Calculated properties

amorphous Si3N4 with areal densities of 4.3 × 10¹⁴ NH2/cm² and 4.3 × 10¹⁴ NH/cm², Cl atom (bonded to 3 F, and to N of the surface) of intact adsorbed ClF3, adsorbed at an areal density of 0.86/nm² by r2SCAN ΔSCF on r2SCAN+rVV10 geometries (remark: not checked against measurements; one small patch, and a learned potential made the glass; the surface is metastable, as it has a lower form; at best metastable, as a reacted form is lower; less sure, as electrons probably drifted into a level that the hole pulls down) -> Cl 2p3/2 CLS relative to Cl coordinated to 3 F in an isolated ClF3 molecule -5.64 eV, final-state term of ΔBE(Cl 2p3/2) vs. gas-phase ClF3 (reference Cl bonded to 3 F) -2.94 eV
low-density non-crystalline InGaZnO4 (mass density 5.24 g/cm³), O atom (of a hydroxyl; neighbours Zn at 2.05 Å (which has 4 O), In at 2.16 Å (5 O); H at 0.962 Å; 0.96 Å from the defect) at interstitial H (charge -1; as a hydroxyl; nearest metals Zn at 2.7 Å, In at 2.8 Å, Ga at 2.8 Å, In at 3.0 Å and Zn at 3.1 Å) by r²SCAN (remark: such values missed their lab check; a learned potential made the glass; metals trap two of the electrons, and in HSE06 such forms are almost never as stable as charge +1; includes a lasting rearrangement of the glass) -> ¹⁷O C_Q -7.27 MHz, EFG tensor asymmetry 0.57
baddeleyite-type HfO2, Mo interstitial defect, charge -3, spin 1/2, about C1 symmetry, nucleus: Mo with 4 O at 2.10 to 2.23 Å and 6 Hf at 2.55 to 2.75 Å, part of the defect and with the most spin by PBEsol on HSE06 geometries (remark: this charge is never the stable one) -> spin density integrated over the atom's Voronoi cell 0.464 electrons
H⁺ release by C3H4NS⁺ in water to form its conjugate base C3H3NS, ligand, in any protonation state: thiazole by PBE0-D3(BJ)/SMD//B3LYP-D4 with 12 explicit outer waters (remark: the method's mean absolute error on like measurements is 1.6 log units) -> ionisation constant pKa at 25 °C 1.0
amorphous Al2O3 film surface with an areal OH density of 7.2/nm², reaction [C2H5S]* + MoCl5 → Cl* + [C2H5S]MoCl4 at a full inhibitor layer of ethanethiol (bound by EtSH + OH* → C2H5S* + H2O; 4.5 per nm²), less one molecule per cell,, lateral cell area: 1.11 nm² by optB88-vdW//r2SCAN+rVV10 (remark: not checked against measurements; from a constrained structure, not a true saddle; one patch of a glass that a learned potential made; the slab has a lower form) -> apparent barrier (transition state vs. separated reactants) -0.71 eV, ΔE‡ (from the adsorbed state) 0.84 eV
gaseous ZnH(SiMe3), name: hydrido(trimethylsilyl)zinc by ωB97X-D3(BJ) -> zero-point energy 3.213 eV
bare Si(100) p(2×2) surface with tilted dimers, O atom (bonded to C, and to Si of the surface) of intact adsorbed hexafluoroacetylacetone (enol), adsorbed at an areal density of 0.85/nm² by r2SCAN+rVV10 -> length of the O–C bond 1.35 Å, d(O–Si_surf) 1.70 Å, height above the topmost non-hydrogen atom of the adsorbate-free surface 1.3 Å
cubic BAs (F-43m), Ge on B's site, charge +1, no free-carrier scattering, 1e20 defects/cm³ by PBEsol (partly with r2SCAN force constants) + T-matrix and Boltzmann transport (remark: the same calculation in r2SCAN missed its lab check on dopants that give free carriers; from a small supercell, whose images affect the defect strongly) -> κL (300 K, defect mass perturbation only) 236 W/(m K), LTC at 300 K with the defect modelled solely by changes in interatomic force constants 280 W/(m K)
a-SiO2 with 4.1 surface OH sites per nm², etch step (*O)3SiF + H2O(g) + H2O(g) → (*O)2SiF(OH) + *OH + H2O(g) (H2O breaking the Si-O back bond, with a second H2O as the proton's relay), 1.45 nm² slab cell, reaction at the Si with starting bonds of 1.58 Å to F and 1.60, 1.61 and 1.63 Å to O, of which the 1.61 Å one is cleaved by r2SCAN+rVV10 (remark: one patch of a glass that a learned potential made; one site of one small amorphous model; other bonds change too; the reference surface relaxed to a lower form; the surface is metastable, as it has a lower form) -> zero-point energy term ΔZPE in the reaction barrier from the adsorbed state 0.00 eV, zero-point energy correction to the TS energy with respect to the isolated reactants 0.17 eV, zero-point energy correction to the reaction energy from separated reactants to separated products 0.11 eV
InAs (F-43m) with C on 3.7% of the As sites (6.6×10²⁰ cm⁻³), periodic array of neutral dopants, at the undoped r2SCAN+rVV10 lattice, no spin-orbit coupling by LAK on r2SCAN geometries (remark: the same calculation in HSE06 missed its lab check) -> theoretical host band gap change from the same number of free holes alone (jellium countercharge, no dopant atoms) 0.006 eV, absorption-edge blueshift for the pristine host with as many holes and a uniform compensating background 0.387 eV, optical effective mass m*_opt of the dopant-free host with as many holes and a uniform neutralizing background 0.497 m_0, unscreened plasmon energy of the undoped host at matched hole density in a homogeneous neutralizing background 1.35 eV
the gas-phase reaction HfCl4(PMe3) → HfCl4 + PMe3 by PBE0-D3(BJ) (remark: not checked against measurements) -> enthalpy of bond dissociation at 298 K 106.3 kJ/mol, ΔS_rxn at 298 K and 1 bar 158 J/(mol K)
anatase-phase TiO2 in which germanium replaces 6 of the titanium atoms in 8 formula units, one SQS supercell relaxed to zero stress, C2/m symmetry by HSE06 on r2SCAN+rVV10 geometries (remark: not checked against measurements) -> theoretical energy band gap 4.61 eV
lanthanum-doped monoclinic ZrO2, S.G. P21/c, 6.25% cation-site doping, O-site vacancies 1.56% compensating and 1.56% uncompensated, fully relaxed, single Zr30La2O62 SQS by r2SCAN+rVV10 -> monoclinic angle 98.4 degrees, volume per cation 35.45 Å^3
a-In-Ga-O (cation ratio In:Ga = 1:5), In atom (bonded to 5 O; to 6 O without the defect; 3.08 Å from the defect) at interstitial H (charge +1; as a hydroxyl; nearest metals Ga at 2.3 Å, Ga at 2.4 Å, Ga at 2.5 Å, In at 3.1 Å and In at 3.2 Å) by LAK on r2SCAN geometries (remark: such values missed their lab check, which had only other elements; a learned potential made the glass) -> indium-115 quadrupolar coupling C_Q -352 MHz
pristine Ru(0001), reaction HfCp(NMe2)3 → C11H22HfN3* + H* (by C-H scission; HfCp(NMe2)3 = (cyclopentadienyl)tris(dimethylamido)hafnium) at a full inhibitor layer of C6H6 (bound by C6H6 → C6H6*; 2.5 per nm²), 1.57 nm² periodic slab, gas held at 10 Pa by transition-state theory on r2SCAN+rVV10 (remark: not checked against measurements; assumes that the H is carried off; includes a rearrangement of the surface; the inhibitors move aside, over an unknown barrier; with estimated vibrations) -> log10 of the net turnover frequency in s⁻¹ at 150 °C, neglecting competing reactions -17.2, log10 of the net turnover frequency in s⁻¹ at 250 °C, neglecting competing reactions -15.3, log10 of the net turnover frequency in s⁻¹ at 350 °C, neglecting competing reactions -13.9
beta-MoSi2 (P6222, no. 180), B interstitial defect, at the chemical-potential limit giving the lowest formation energy, Δμ(B) = -0.05 eV (elemental reference) by r2SCAN with HSE06 band edges (remark: an unsure finite-size correction; a lower state may be missing; not checked against measurements) -> formation energy at the VBM for charge state +3 3.01 eV, midgap formation energy 3.82 eV
wurtzite Al0.67Sc0.33N containing 8.33 at.% boron relative to total cations, (0001) film, biaxial strain ε = +3%, one Al28Sc16B4N48 quasirandom cell, no domain walls by r2SCAN+rVV10 (remark: functionals disagree widely) -> piezoelectric tensor component e33 at fixed internal coordinates -0.22 C m⁻², internal-strain contribution to the piezoelectric constant e33 3.64 C m⁻²
freestanding ZrO2 membrane with (001) faces and 6 cation layers, derived from the monoclinic P21/c polymorph, 1 HF adsorbed on each surface per 27 Å² cell by one-shot HSE06 on r2SCAN+rVV10 orbitals and geometries (remark: not checked against measurements) -> E_surf (mean of both faces, relative to the crystal and free HF at 0 K) 0.11 J/m², E − E_ref (ref.: bulk monoclinic P21/c with isolated HF at 0 K) 31.4 meV per cation, binding energy per adsorbed HF relative to the pristine film (negative for favorable binding) -2.285 eV
bare Cu(111) surface, C atom (bonded to 3 H and Al, and to Cu of the surface) of intact adsorbed AlMe3, adsorbed at an areal density of 1.14/nm² by RPBE ΔSCF on r2SCAN+rVV10 geometries (remark: its lab check passed, but had no case like this) -> EB(C 1s) (EF = 0, calibrated to one experimental line) 283.50 eV
Mo(110) with 8.0 O per nm² on its terrace, etch step *MoO + *O → MoO2(g) (the Mo is an adatom, and takes O from the terrace), 1.12 nm² cell by rev-vdW-DF2//r2SCAN+rVV10 (remark: not checked against measurements) -> ETS − EIS 0.54 eV, backward barrier from the adsorbed product state 0.20 eV
TaNBr4 adsorbed on the N-terminated (10-11) surface of ε-TaN by rev-vdW-DF2 (remark: some starts fell apart, so it may be short-lived) -> sum of net atomic Bader charges over the adsorbate -1.57 e, ΔΦ upon adsorption (1 adsorbate per 1.12 nm²) 0.97 eV, ω_max of the adsorbate (harmonic) 757 1/cm
180° domain wall on the (10-10) plane in wurtzite ZnO, IDB*, zigzag orientation, biaxial strain ε = +4% in the plane normal to [0001] by r2SCAN+rVV10 (remark: not checked against measurements; small changes of the gap are unreliable) -> theoretical energy band gap (of a single domain, on the supercell's k-mesh) 1.24 eV, theoretical energy band gap (with the walls, on the supercell's k-mesh) 1.23 eV, E_VBM − E_VBM(single domain) 0.02 eV, ΔEc relative to a single domain 0.01 eV
pristine W(110), inhibitor layer of phenylphosphonic acid (bound by PhPO3H2 → PC6H6O3* + ½ H2), 1.48 nm² surface unit cell, packing density 0.7 molecules/nm² by r2SCAN+rVV10 -> van der Waals footprint of the molecules as a fraction of the surface area 0.31, diameter of the largest gap in the layer 7.0 Å, mean thickness of the molecular layer, from the surface to each molecule's top atom 4.6 Å